First-principles data

amorphous Ga2O3, O atom (bonded to 3 Ga at 1.81 to 1.89 Å), defect-free, quenched sample 6
functional: LAK on r2SCAN geometries
remark: such values missed their lab check; a learned potential made the glass
C_Q(¹⁷O): 5.41 MHz

amorphous In-Ga-Zn-O (In:Ga:Zn = 3:2:1), O atom (bonded to 3 In and 1 Ga; 2.65 Å from the defect) at interstitial H (charge -1; as H on metal; nearest metals Ga at 1.6 Å, Ga at 2.9 Å, In at 3.0 Å, Zn at 3.5 Å and Ga at 3.5 Å)
functional: r2SCAN
remark: such values missed their lab check; a learned potential made the glass; usually not the lowest form at this charge
C_Q(¹⁷O): 1.57 MHz
EFG tensor asymmetry: 0.84

a-GaZnO (Ga:Zn = 1:1), O atom (neighbours Ga at 1.88 Å (which has 4 O), Ga at 1.89 Å (4 O), Zn at 1.99 Å (4 O); 2.38 Å from the defect) at an O vacancy holding one H (charge +1; as H on metal; the missing O was bonded to 2 Ga and 2 Zn; nearest metals Ga at 1.8 Å, Ga at 2.1 Å, Zn at 2.4 Å, Zn at 2.4 Å and Zn at 3.5 Å)
functional: LAK on r2SCAN geometries
remark: such values missed their lab check; a learned potential made the glass
C_Q(¹⁷O): 5.74 MHz
EFG tensor asymmetry: 0.24

amorphous In-Ga-Zn oxide (In:Ga:Zn = 1:2:1), O atom (bonded to 1 In, 1 Ga and 1 Zn; 2.73 Å from the defect) at interstitial H (charge -1; as H on metal; nearest metals Zn at 1.7 Å, Ga at 1.9 Å, Zn at 2.4 Å, Ga at 2.5 Å and In at 3.4 Å)
functional: r2SCAN
remark: such values missed their lab check; a learned potential made the glass; usually not the lowest form at this charge
C_Q(¹⁷O): 5.03 MHz
EFG tensor asymmetry: 0.82

a-InZnO (In:Zn = 2:1), O atom (bonded to 4 In; 2.12 Å from the defect) at an O vacancy holding two H (charge +2; as one H on metal and a hydroxyl; the missing O was bonded to 3 In and 1 Zn; nearest metals In at 2.1 Å, In at 2.1 Å, In at 2.6 Å, Zn at 2.9 Å and In at 3.2 Å)
functional: HSE06 on r2SCAN geometries
remark: such values missed their lab check; a learned potential made the glass
C_Q(¹⁷O): 3.16 MHz

a-InGaO (In:Ga = 1:5), O atom (bonded to 1 In and 2 Ga; 3.66 Å from the defect) at an O vacancy (charge +2; the missing O was bonded to 3 Ga; nearest metals Ga at 1.8 Å, Ga at 2.0 Å, Ga at 2.3 Å, Ga at 2.5 Å and Ga at 3.2 Å)
functional: LAK on r2SCAN geometries
remark: such values missed their lab check; a learned potential made the glass; includes a lasting rearrangement of the glass
C_Q(¹⁷O): 5.07 MHz

amorphous In-Ga-Zn oxide (In:Ga:Zn = 1:3:6), O atom (bonded to 1 Ga and 2 Zn; 3.02 Å from the defect) at interstitial H (charge -1; as a hydroxyl; nearest metals Zn at 2.6 Å, Zn at 2.7 Å, Zn at 2.9 Å, Ga at 3.0 Å and In at 3.2 Å)
functional: HSE06 on r2SCAN geometries
remark: such values missed their lab check; a learned potential made the glass; it may ionize in a larger cell; metals trap two of the electrons, and in HSE06 such forms are almost never as stable as charge +1
C_Q(¹⁷O): 5.12 MHz

amorphous In-Ga-Zn-O (In:Ga:Zn = 2:1:2), O atom (bonded to 1 In, 1 Ga and 1 Zn; 3.69 Å from the defect) at an O vacancy with one H 2.2 Å away (charge -1; as H on metal; the missing O was bonded to 2 In and 1 Zn; the metals nearest to the vacant site are Zn at 1.7 Å, In at 2.0 Å, In at 2.4 Å, Zn at 2.9 Å and Ga at 3.5 Å)
functional: r2SCAN
remark: such values missed their lab check; a learned potential made the glass; metals trap two of the electrons, and in HSE06 such forms are almost never as stable as charge +1
C_Q(¹⁷O): 4.84 MHz
EFG tensor asymmetry: 0.86

a-InZnO (In:Zn = 1:5), O atom (bonded to 2 In and 2 Zn; 3.48 Å from the defect) at interstitial H (charge -1; as H on metal; nearest metals Zn at 1.7 Å, Zn at 1.7 Å, Zn at 2.1 Å, Zn at 2.6 Å and In at 3.1 Å)
functional: r2SCAN
remark: such values missed their lab check; a learned potential made the glass; usually not the lowest form at this charge
C_Q(¹⁷O): 2.70 MHz
EFG tensor asymmetry: 0.52

a-InZnO (In:Zn = 1:2), O atom (bonded to 4 Zn; 3.60 Å from the defect) at interstitial H (charge +1; as a hydroxyl; nearest metals Zn at 2.4 Å, Zn at 2.4 Å, Zn at 2.5 Å, Zn at 2.6 Å and In at 2.8 Å)
functional: HSE06 on r2SCAN geometries
remark: such values missed their lab check; a learned potential made the glass
C_Q(¹⁷O): 2.19 MHz

amorphous In-Ga-Zn-O (In:Ga:Zn = 4:1:1), O atom (bonded to 2 In and 1 Ga; 3.20 Å from the defect) at interstitial H (charge -1; as H on metal; nearest metals In at 1.8 Å, In at 3.1 Å, In at 3.4 Å, In at 3.5 Å and In at 3.5 Å)
functional: r2SCAN
remark: such values missed their lab check; a learned potential made the glass; usually not the lowest form at this charge
C_Q(¹⁷O): 5.13 MHz
EFG tensor asymmetry: 0.62

amorphous In-Ga-Zn-O (In:Ga:Zn = 3:1:1), O atom (bonded to 2 In and 2 Zn; 3.81 Å from the defect) at interstitial H (charge +1; as a hydroxyl; nearest metals In at 2.4 Å, Zn at 2.6 Å, In at 2.6 Å, In at 2.9 Å and Ga at 3.0 Å)
functional: r2SCAN
remark: such values missed their lab check; a learned potential made the glass
C_Q(¹⁷O): 3.15 MHz
EFG tensor asymmetry: 0.53

amorphous In-Ga oxide (In:Ga = 3:1), O atom (bonded to 1 In and 2 Ga; 2.55 Å from the defect) at an O vacancy holding one H (charge +1; as H on metal; the missing O was bonded to 2 In and 2 Ga; nearest metals Ga at 1.9 Å, In at 2.3 Å, Ga at 2.4 Å, In at 2.5 Å and Ga at 3.4 Å)
functional: LAK on r2SCAN geometries
remark: such values missed their lab check; a learned potential made the glass; the structure isn't a minimum in HSE06; includes a lasting rearrangement of the glass; the sign means little, as η is near 1
C_Q(¹⁷O): -4.81 MHz

a-InGaO (In:Ga = 1:1), O atom (bonded to 3 Ga at 1.86 to 1.97 Å), quenched sample no. 6, free of defects
functional: r2SCAN with semicore states
remark: such values missed their lab check; a learned potential made the glass
C_Q(¹⁷O): 5.23 MHz

amorphous In-Ga-Zn-O (In:Ga:Zn = 10:1:1), O atom (bonded to 2 In and 1 Ga; 2.85 Å from the defect) at interstitial H (charge -1; as H on metal; nearest metals In at 1.8 Å, Ga at 2.3 Å, In at 2.9 Å, In at 2.9 Å and In at 3.7 Å)
functional: HSE06 on r2SCAN geometries
remark: such values missed their lab check; a learned potential made the glass; usually not the lowest form at this charge
C_Q(¹⁷O): -4.37 MHz

amorphous In-Ga-Zn oxide (In:Ga:Zn = 1:4:1), O atom (bonded to 3 Ga at 1.86 to 1.91 Å), defect-free, quenched sample 3
functional: LAK on r2SCAN geometries
remark: such values missed their lab check; a learned potential made the glass
C_Q(¹⁷O): 4.95 MHz

a-GaZnO (Ga:Zn = 5:1), O atom (bonded to 2 Ga and 1 Zn; 3.52 Å from the defect) at an O vacancy holding one H (charge -1; as H on metal; the missing O was bonded to 2 Ga and 2 Zn; nearest metals Zn at 1.6 Å, Ga at 1.8 Å, Ga at 2.1 Å, Zn at 2.2 Å and Ga at 3.2 Å)
functional: r2SCAN
remark: such values missed their lab check; a learned potential made the glass; metals trap two of the electrons
C_Q(¹⁷O): -2.45 MHz
EFG tensor asymmetry: 0.82

amorphous In-Ga-Zn oxide (In:Ga:Zn = 1:1:4), O atom (bonded to 1 Ga and 3 Zn at 1.85 to 2.08 Å), defect-free, quenched sample 6
functional: r2SCAN with semicore states
remark: such values missed their lab check; a learned potential made the glass
C_Q(¹⁷O): 2.91 MHz

amorphous In-Ga oxide (In:Ga = 2:1), O atom (bonded to 3 In and 1 Ga at 1.90 to 2.52 Å), defect-free, quenched sample 7
functional: r2SCAN with semicore states
remark: such values missed their lab check; a learned potential made the glass; the sign means little, as η is near 1
C_Q(¹⁷O): 3.19 MHz

amorphous In-Ga oxide (In:Ga = 1:2), O atom (bonded to 2 In and 1 Ga; 3.98 Å from the defect) at an O vacancy holding one H (charge +1; as H on metal; the missing O was bonded to 2 In and 2 Ga; nearest metals Ga at 1.9 Å, In at 2.1 Å, In at 2.3 Å, Ga at 2.5 Å and Ga at 3.7 Å)
functional: LAK on r2SCAN geometries
remark: such values missed their lab check; a learned potential made the glass; the structure isn't a minimum in HSE06
C_Q(¹⁷O): 5.13 MHz

amorphous In-Zn oxide (In:Zn = 5:1), O atom (bonded to 4 In at 2.14 to 2.26 Å), defect-free, quenched sample 6
functional: LAK on r2SCAN geometries
remark: such values missed their lab check; a learned potential made the glass
C_Q(¹⁷O): 2.34 MHz

a-GaZnO (Ga:Zn = 1:5), O atom (bonded to 1 Ga and 2 Zn; 2.98 Å from the defect) (the higher in coupling of 2 such) at interstitial H (charge -1; as H on metal; nearest metals Zn at 1.7 Å, Zn at 1.8 Å, Zn at 2.8 Å, Zn at 3.3 Å and Zn at 3.4 Å)
functional: r2SCAN
remark: such values missed their lab check; a learned potential made the glass; usually not the lowest form at this charge
C_Q(¹⁷O): 5.19 MHz
EFG tensor asymmetry: 0.48

amorphous In-Ga-Zn oxide (In:Ga:Zn = 2:3:1), O atom (bonded to 1 In and 2 Ga; 3.59 Å from the defect) at an O vacancy with one H 2.1 Å away (charge -1; as H on metal; the missing O was bonded to 1 In and 2 Ga; the metals nearest to the vacant site are Ga at 1.6 Å, Ga at 1.6 Å, In at 2.3 Å, Ga at 3.5 Å and Ga at 3.8 Å)
functional: LAK on r2SCAN geometries
remark: such values missed their lab check; a learned potential made the glass; metals trap two of the electrons, and in HSE06 such forms are almost never as stable as charge +1
C_Q(¹⁷O): 4.57 MHz

a-InZnO (In:Zn = 1:1), O atom (bonded to 4 In; to 3 In without the defect; 3.44 Å from the defect) at interstitial H (charge -1; as a hydroxyl; nearest metals Zn at 2.5 Å, In at 2.6 Å, In at 2.8 Å, Zn at 2.8 Å and In at 3.5 Å)
functional: HSE06 on r2SCAN geometries
remark: such values missed their lab check; a learned potential made the glass; it may ionize in a larger cell; metals trap two of the electrons, and in HSE06 such forms are almost never as stable as charge +1; includes a lasting rearrangement of the glass
C_Q(¹⁷O): 3.04 MHz